According to r2SCAN, Sc3Pd4Ag (R-3m) has a ΔHf of -0.79 eV per atom.
According to r²SCAN+rVV10, La2Te5O13 (P-1, No. 2) has a ΔHf of -1.88 eV per atom.
At the r2SCAN level, Ga3AgSr3 (C2/m, No. 12) shows a ΔHf of -0.43 eV per atom.
According to r²SCAN+rVV10, MnTaTe5 (Cmcm) has a ΔHf of -0.35 eV per atom.